First-principles data

Formula & Space group & System & Method & Remark & Result \\
\hline
O2Ru & P4_2/mnm & S_i diffusion, in the fastest direction, nearly isotropic, under 1 bar each of H2S and H2, as if the solution stayed dilute and no compound formed & PBEsol + harmonic transition-state theory on rescaled r²SCAN geometries and vibrations & not checked against measurements; run without spin, though r2SCAN would give the crystal moments; a lower path may have been missed & log₁₀[Φ/(atoms m⁻¹ s⁻¹)] at 100 °C -48.4; log₁₀[Φ/(atoms m⁻¹ s⁻¹)] at 400 °C -18.2; log₁₀[Φ/(atoms m⁻¹ s⁻¹)] at 800 °C -4.0 \\
TiTaN2 & I41/amd & F migration by the interstitial mechanism, in the fastest direction, nearly isotropic, under 1 bar of F2, as if the solution stayed dilute and no compound formed & r²SCAN + harmonic transition-state theory & not checked against measurements; the real crystal is probably full of vacancies, unlike this ideal one & log₁₀[Φ/(atoms m⁻¹ s⁻¹)] at 100 °C -11.4; log₁₀[Φ/(atoms m⁻¹ s⁻¹)] at 400 °C 1.8; log₁₀[Φ/(atoms m⁻¹ s⁻¹)] at 800 °C 8.0 \\
NTa & P-6m2 & I_i diffusion, at rest I takes a site of N and pushes that atom out, in the fastest direction, within the (001) plane, under 1 bar of I2, as if the solution stayed dilute and no compound formed & r²SCAN + harmonic transition-state theory & not checked against measurements; the small cell strains the interstitial, raising its energy; the small cell strains the saddle, raising its energy; one saddle of the network is mostly a move of host atoms, with an assumed prefactor; a lower path may have been missed & log₁₀[Φ/(atoms m⁻¹ s⁻¹)] at 100 °C -280.1; log₁₀[Φ/(atoms m⁻¹ s⁻¹)] at 400 °C -147.7; log₁₀[Φ/(atoms m⁻¹ s⁻¹)] at 800 °C -86.3 \\
AlOs & Pm-3m & Br_i diffusion, under 1 bar each of HBr and H2, as if the solution stayed dilute and no compound formed & r²SCAN + harmonic transition-state theory & not checked against measurements; the small cell strains the interstitial, raising its energy; the small cell strains the saddle, raising its energy & log₁₀[Φ/(atoms m⁻¹ s⁻¹)] at 100 °C -116.8; log₁₀[Φ/(atoms m⁻¹ s⁻¹)] at 400 °C -57.2; log₁₀[Φ/(atoms m⁻¹ s⁻¹)] at 800 °C -29.5 \\
CTa2 & P-3m1 & O_i diffusion, in the fastest direction, within the (001) plane, under 1 bar each of H2O and H2, as if the solution stayed dilute and no compound formed & r²SCAN + harmonic transition-state theory & not checked against measurements; one saddle of the network is mostly a move of host atoms, with an assumed prefactor & log₁₀[Φ/(atoms m⁻¹ s⁻¹)] at 100 °C -5.0; log₁₀[Φ/(atoms m⁻¹ s⁻¹)] at 400 °C 6.2; log₁₀[Φ/(atoms m⁻¹ s⁻¹)] at 800 °C 11.5 \\
NTi2 & P4_2/mnm & He_i diffusion, in the fastest direction, along [001], under 1 bar of He, as if the solution stayed dilute and no compound formed & RPBE + harmonic transition-state theory on rescaled r²SCAN geometries and vibrations & not checked against measurements; in at least one functional the barrier is too small to resolve; rough, as the barrier is comparable to kT & log₁₀[Φ/(atoms m⁻¹ s⁻¹)] at 100 °C -28.6; log₁₀[Φ/(atoms m⁻¹ s⁻¹)] at 400 °C -8.6; log₁₀[Φ/(atoms m⁻¹ s⁻¹)] at 800 °C 0.6 \\
SiTi & Pnma & P_i diffusion, in the fastest direction, along [010], under 1 bar each of PH3 and H2, as if the solution stayed dilute and no compound formed & r²SCAN + harmonic transition-state theory & not checked against measurements & log₁₀[Φ/(atoms m⁻¹ s⁻¹)] at 100 °C -37.4; log₁₀[Φ/(atoms m⁻¹ s⁻¹)] at 400 °C -10.7; log₁₀[Φ/(atoms m⁻¹ s⁻¹)] at 800 °C 1.8 \\
IrSi & Pnma & Cl_i diffusion, in the fastest direction, along [010], under 1 bar of Cl2, as if the solution stayed dilute and no compound formed & RPBE + harmonic transition-state theory on rescaled r²SCAN geometries and vibrations & not checked against measurements; the small cell strains the interstitial, raising its energy; the small cell strains the saddle, raising its energy & log₁₀[Φ/(atoms m⁻¹ s⁻¹)] at 100 °C -62.3; log₁₀[Φ/(atoms m⁻¹ s⁻¹)] at 400 °C -26.9; log₁₀[Φ/(atoms m⁻¹ s⁻¹)] at 800 °C -10.5 \\
Ta & P4_2/mnm & S_i diffusion, in the fastest direction, along [001], under 1 bar of S2, as if the solution stayed dilute and no compound formed & r²SCAN + harmonic transition-state theory & not checked against measurements; beyond the dilute limit, so only a formal value & log₁₀[Φ/(atoms m⁻¹ s⁻¹)] at 100 °C 18.7; log₁₀[Φ/(atoms m⁻¹ s⁻¹)] at 400 °C 17.8; log₁₀[Φ/(atoms m⁻¹ s⁻¹)] at 800 °C 17.5 \\
B2Nb & P6/mmm & O_i diffusion, in the fastest direction, within the (001) plane, under 1 bar each of H2O and H2, as if the solution stayed dilute and no compound formed & r²SCAN + harmonic transition-state theory & not checked against measurements; the real crystal is probably full of vacancies, unlike this ideal one & log₁₀[Φ/(atoms m⁻¹ s⁻¹)] at 100 °C -46.9; log₁₀[Φ/(atoms m⁻¹ s⁻¹)] at 400 °C -17.1; log₁₀[Φ/(atoms m⁻¹ s⁻¹)] at 800 °C -3.2 \\
C2SiTi3 & P6_3/mmc & H_i diffusion, no tunneling, in the fastest direction, within the (001) plane, under 1 bar of H2, as if the solution stayed dilute and no compound formed & r²SCAN + harmonic transition-state theory & not checked against measurements & log₁₀[Φ/(atoms m⁻¹ s⁻¹)] at 100 °C 8.8; log₁₀[Φ/(atoms m⁻¹ s⁻¹)] at 400 °C 13.4; log₁₀[Φ/(atoms m⁻¹ s⁻¹)] at 800 °C 15.6 \\
HfN & Fm-3m & Cl_i diffusion, at rest Cl takes a site of N and pushes that atom out, under 1 bar each of HCl and H2, as if the solution stayed dilute and no compound formed & RPBE + harmonic transition-state theory on rescaled r²SCAN geometries and vibrations & not checked against measurements; the small cell strains the interstitial, raising its energy; the small cell strains the saddle, raising its energy & log₁₀[Φ/(atoms m⁻¹ s⁻¹)] at 100 °C -119.4; log₁₀[Φ/(atoms m⁻¹ s⁻¹)] at 400 °C -58.6; log₁₀[Φ/(atoms m⁻¹ s⁻¹)] at 800 °C -30.4 \\
NW & Pm-3m & O_i diffusion, at rest O takes a site of N and pushes that atom out, under 1 bar each of H2O and H2, as if the solution stayed dilute and no compound formed & RPBE + harmonic transition-state theory on rescaled r²SCAN geometries and vibrations & not checked against measurements; the lowest interstitial has a host atom off its site, which may take a high barrier to reach; in the undisturbed crystal it would dissolve less, bind to vacancies much more strongly and perhaps move faster; one hop wasn't confirmed by a DFT saddle, so a barrier may be higher; a lower path may have been missed; reaching this path from the most stable site may cost more & log₁₀[Φ/(atoms m⁻¹ s⁻¹)] at 100 °C -63.9; log₁₀[Φ/(atoms m⁻¹ s⁻¹)] at 400 °C -26.4; log₁₀[Φ/(atoms m⁻¹ s⁻¹)] at 800 °C -8.8 \\
NNb2 & P-31m & O_i diffusion, in the fastest direction, within the (001) plane, under 1 bar of O2, as if the solution stayed dilute and no compound formed & r²SCAN+rVV10 + harmonic transition-state theory on rescaled r²SCAN geometries and vibrations & not checked against measurements; beyond the dilute limit, so only a formal value & log₁₀[Φ/(atoms m⁻¹ s⁻¹)] at 100 °C 31.7; log₁₀[Φ/(atoms m⁻¹ s⁻¹)] at 400 °C 25.4; log₁₀[Φ/(atoms m⁻¹ s⁻¹)] at 800 °C 22.5 \\
N3Nb4 & I4/mmm & F_i diffusion, at rest F takes a site of N and pushes that atom out, in the fastest direction, nearly isotropic, under 1 bar of F2, as if the solution stayed dilute and no compound formed & r²SCAN+rVV10 + harmonic transition-state theory on rescaled r²SCAN geometries and vibrations & not checked against measurements; the lowest interstitial has a host atom off its site, which may take a high barrier to reach; beyond the dilute limit, so only a formal value & log₁₀[Φ/(atoms m⁻¹ s⁻¹)] at 100 °C -9.0; log₁₀[Φ/(atoms m⁻¹ s⁻¹)] at 400 °C 3.5; log₁₀[Φ/(atoms m⁻¹ s⁻¹)] at 800 °C 9.3 \\
VN & P-6m2 & F migration by the interstitial mechanism, on the way F takes a site of N and pushes that atom out, in the fastest direction, nearly isotropic, under 1 bar each of HF and H2, as if the solution stayed dilute and no compound formed & r²SCAN+rVV10 + harmonic transition-state theory on rescaled r²SCAN geometries and vibrations & not checked against measurements; a lower path may have been missed & log₁₀[Φ/(atoms m⁻¹ s⁻¹)] at 100 °C -100.3; log₁₀[Φ/(atoms m⁻¹ s⁻¹)] at 400 °C -47.6; log₁₀[Φ/(atoms m⁻¹ s⁻¹)] at 800 °C -23.1 \\
ZrSi2 & Cmcm & B migration by the interstitial mechanism, at rest B takes a site of Si and pushes that atom out, in the fastest direction, along [100], under 1 bar each of B2H6 and H2, as if the solution stayed dilute and no compound formed & r²SCAN + harmonic transition-state theory & not checked against measurements; one saddle of the network is mostly a move of host atoms, with an assumed prefactor; an unconverged hop may be higher & log₁₀[Φ/(atoms m⁻¹ s⁻¹)] at 100 °C -19.9; log₁₀[Φ/(atoms m⁻¹ s⁻¹)] at 400 °C 1.6; log₁₀[Φ/(atoms m⁻¹ s⁻¹)] at 800 °C 11.8 \\
Pd2Si & P-62m & B_i diffusion, in the fastest direction, nearly isotropic, under 1 bar each of B2H6 and H2, as if the solution stayed dilute and no compound formed & PBEsol + harmonic transition-state theory on rescaled r²SCAN geometries and vibrations & not checked against measurements & log₁₀[Φ/(atoms m⁻¹ s⁻¹)] at 100 °C -1.7 \\
RhAl & Pm-3m & Br migration by the interstitial mechanism, under 1 bar of Br2, as if the solution stayed dilute and no compound formed & RPBE + harmonic transition-state theory on rescaled r²SCAN geometries and vibrations & not checked against measurements; the small cell strains the interstitial, raising its energy; the small cell strains the saddle, raising its energy & log₁₀[Φ/(atoms m⁻¹ s⁻¹)] at 100 °C -110.7; log₁₀[Φ/(atoms m⁻¹ s⁻¹)] at 400 °C -53.6; log₁₀[Φ/(atoms m⁻¹ s⁻¹)] at 800 °C -27.1 \\
Au & Fm-3m & N_i diffusion, under 1 bar of N2, as if the solution stayed dilute and no compound formed & RPBE + harmonic transition-state theory on rescaled r²SCAN geometries and vibrations & the same calculation in r2SCAN missed its lab check on diffusivities & log₁₀[Φ/(atoms m⁻¹ s⁻¹)] at 100 °C -44.9; log₁₀[Φ/(atoms m⁻¹ s⁻¹)] at 400 °C -16.7; log₁₀[Φ/(atoms m⁻¹ s⁻¹)] at 800 °C -3.5 \\
AlN2Ti & I4_1/amd & B_i diffusion, on the way B takes a site of N and pushes that atom out, in the fastest direction, within the (001) plane, under 1 bar each of B2H6 and H2, as if the solution stayed dilute and no compound formed & r²SCAN+rVV10 + harmonic transition-state theory on rescaled r²SCAN geometries and vibrations & not checked against measurements & log₁₀[Φ/(atoms m⁻¹ s⁻¹)] at 100 °C -59.4; log₁₀[Φ/(atoms m⁻¹ s⁻¹)] at 400 °C -20.9; log₁₀[Φ/(atoms m⁻¹ s⁻¹)] at 800 °C -2.8 \\
Al & Fm-3m & Br migration by the interstitial mechanism, under 1 bar of Br2, as if the solution stayed dilute and no compound formed & r²SCAN+rVV10 + harmonic transition-state theory on rescaled r²SCAN geometries and vibrations & not checked against measurements; the small cell strains the interstitial, raising its energy; the small cell strains the saddle, raising its energy; the barrier differs much at the rougher settings that chose the path & log₁₀[Φ/(atoms m⁻¹ s⁻¹)] at 100 °C -51.0; log₁₀[Φ/(atoms m⁻¹ s⁻¹)] at 400 °C -20.2; log₁₀[Φ/(atoms m⁻¹ s⁻¹)] at 800 °C -5.9 \\
Co & Fm-3m & P migration by the interstitial mechanism, ferromagnetic, under 1 bar each of PH3 and H2, as if the solution stayed dilute and no compound formed & r²SCAN + harmonic transition-state theory on rescaled RPBE geometries and vibrations & not checked against measurements; this functional tends to overestimate metals' moments & log₁₀[Φ/(atoms m⁻¹ s⁻¹)] at 100 °C -23.4; log₁₀[Φ/(atoms m⁻¹ s⁻¹)] at 400 °C -2.4; log₁₀[Φ/(atoms m⁻¹ s⁻¹)] at 800 °C 7.6 \\
IrO2 & P42/mnm & P migration by the interstitial mechanism, in the fastest direction, along [001], under 1 bar of P2, as if the solution stayed dilute and no compound formed & RPBE + harmonic transition-state theory on rescaled r²SCAN geometries and vibrations & not checked against measurements; one saddle of the network is mostly a move of host atoms, with an assumed prefactor; reaching this path from the most stable site may cost more & log₁₀[Φ/(atoms m⁻¹ s⁻¹)] at 100 °C -28.9; log₁₀[Φ/(atoms m⁻¹ s⁻¹)] at 400 °C -8.3; log₁₀[Φ/(atoms m⁻¹ s⁻¹)] at 800 °C 1.2 \\
Os & P63/mmc & C migration by the interstitial mechanism, in the fastest direction, along [001], under 1 bar each of CH4 and H2, as if the solution stayed dilute and no compound formed & r²SCAN + harmonic transition-state theory & this method missed its lab check on diffusivities & log₁₀[Φ/(atoms m⁻¹ s⁻¹)] at 100 °C -47.1; log₁₀[Φ/(atoms m⁻¹ s⁻¹)] at 400 °C -13.8; log₁₀[Φ/(atoms m⁻¹ s⁻¹)] at 800 °C 1.9 \\